We ran DD-PBE0 on HSE06 geometries on F on O's site in cubic Y2O3 (space group Ia-3) (charge 0, spin 1/2, about C1 symmetry, nucleus: Y with 6 O at 2.28 to 2.34 Å, 3.71 Å from the atom with the most spin) (remark: hardly checked against measurements for such a metal; this charge is never the stable one; the orbital term is left out, and may be large; the isotropic part lacks core polarization) and found that its ⁸⁹Y Fermi contact coupling a_iso is -26.1 MHz and its A_dip(⁸⁹Y) (A∥ = A_iso + 2A_dip) is -1.44 MHz.